| formula | method | V/N [Å³ per atom] |
|---|---|---|
| cubic perovskite SrTaO3 | r2SCAN+rVV10 | 13.0 |